{"formula": "Ti2Rh3Ir3", "sg": "Pm", "xc": "DFT-r2SCAN", "shortest Rh–Ir distance [Å]": 2.68, "first-neighbor distance r(Ir–Ir) [Å]": 2.69, "first-neighbor distance r(Rh–Rh) [Å]": 2.69, "shortest Ti–Ir distance [Å]": 2.70}
{"formula": "Y4ScMg", "sg": "P4/mmm", "xc": "DFT-r2SCAN", "shortest Y–Mg distance [Å]": 3.33, "shortest Y–Sc distance [Å]": 3.44}
{"formula": "Ca2Pd6Sn", "sg": "P-3m1", "xc": "DFT-r2SCAN", "shortest Pd–Sn distance [Å]": 2.59, "shortest Ca–Pd distance [Å]": 3.00}
{"formula": "Mo3NSn", "sg": "Pm-3m", "xc": "DFT-r2SCAN", "shortest Mo–N distance [Å]": 2.08, "shortest Mo–Sn distance [Å]": 2.94}